We ran r2SCAN on monoclinic SnMgCu2S2Se2 in C2 and found that its mean atomic volume is 22.2 A^3/atom.
When monoclinic TaTiSe4 in C2/m is calculated with rev-vdW-DF2, the mean atomic volume is 21.7 A^3/atom.
When MgZnNa4Si2Se8 in Amm2 (at 3 GPa) is calculated with MACE-MPA-0 (machine-learned potential), the mean atomic volume is 25.6 A^3/atom.
When Rb2MnBr4 in I4/mmm is calculated with MACE-MPA-0 (machine-learned potential) (remark: not the ground state), the mean atomic volume is 36.3 A^3/atom.
We ran r2SCAN on rhombohedral CuTcF6 in R-3 (biaxial ε∥ = +0.75%, (0001) plane) and found that its mean atomic volume is 12.2 A^3/atom.
We ran PET-MAD-S 1.6 (machine-learned potential) on tetragonal ZnAu5Sr in I-4m2 (at a pressure of 10 GPa) and found that its mean atomic volume is 18.1 A^3/atom.
When tetragonal Sn2CaSrO6 in P4/mmm is calculated with AM05, the mean atomic volume is 13.5 A^3/atom.
We ran HSE06 on hexagonal Ni6HfGe6 in P6/mmm (biaxial ε∥ = +0.75%, (0001) plane) and found that its mean atomic volume is 13.3 A^3/atom.
When tetragonal BiNi6Sc in P4/mmm is calculated with BEEF-vdW, the mean atomic volume is 13.6 A^3/atom.
When tetragonal PbGeP2 in I-42d is calculated with r2SCAN, the mean atomic volume is 23.9 A^3/atom.
We ran EAM (force field) on Au4Cu3 in Immm (remark: doubtful: it relaxed to a cell whose proportions differ from the given one's by over 8%) and found that its mean atomic volume is 14.9 A^3/atom.
When CsBiS2 in R3m is calculated with PET-MAD-S 1.6 (machine-learned potential), the mean atomic volume is 30.8 A^3/atom.